Compound  Symmetry  System  Functional  Remark  Result
Rh3Ni2  I4/mmm  point defect Ni_Rh^{0} (next to 8 Ni and 4 Rh), 25-atom cell  HSE12  -  DOS spin polarization near EF -36.16 %; total spin moment per cell 26.64 Bohr magnetons; maximum spin magnetic moment on a single atom 1.280 Bohr magnetons
YbBi2O4Br  P4/mmm  -  r2SCAN+rVV10  -  average DOS within approximately ±0.4 eV of the Fermi level 0.407 states/eV per atom
(100)-oriented BaAu3Si surface  I4mm  4.7 Å film  TM  -  average DOS within approximately ±0.2 eV of the Fermi level 0.606 states/eV per atom
(110)-oriented Sc5Pt4Ga surface  P4/mmm  9.3 Å film  SG4  -  electron work function 3.67 eV
Ca2In2Bi3  C2/m  (100) surface, 8.1 Å film  HSE06 hybrid DFT  doubtful: it includes the strain energy of another functional's geometry  surface energy per unit area 0.47 J m-2
Zr5Ge3O  P-31m  point defect Pb_Zr (8-fold site), 1 in 30  r2SCAN meta-GGA  -  substitution energy 3.81 eV
PdNi5PtGe4  P3m1  point defect V_Ni^{0} (next to 6 Ge, 4 Ni and 1 Pt), 33-atom cell  DFT (PBEsol)  -  average DOS within approximately ±0.4 eV of the Fermi level 0.524 states/eV per atom
La8PtAs3Te4  R-3m  point defect V_Te^{0} (site 2 of 2), 32-atom cell, from the pure elements  r2SCAN meta-GGA  -  E_f 4.42 eV
AgCd2AlS4  I-42m  point defect Sn_Al, 1 in 4  DFT-LDA  doubtful: it includes the strain energy of another functional's geometry  substitution energy 2.84 eV
Li2MgI4  Cmmm  neutral I-on-Mg antisite, 42-atom cell  HSE12s  -  calculated maximum bandgap in the neighbourhood of the Fermi energy 2.576 eV; calculated energy gap between occupied and unoccupied states 1.247 eV; total spin moment per cell 3 Bohr magnetons; maximum spin magnetic moment on a single atom 1.109 Bohr magnetons
tribarium silicate  I4/mcm  point defect Cs_Ba (8-fold site), 1 in 12  PBEsol+D3(BJ)  doubtful: the moment doesn't fit the electron count, so bands are partly filled on this k-mesh  total spin moment per cell 0.746 Bohr magnetons; maximum spin magnetic moment on a single atom 0.322 Bohr magnetons
MnIr3  I4/mmm  point defect V_Ir^{0} (site 1 of 2), 32-atom cell, Mn-rich  DFT (PBEsol)  -  E_f 2.28 eV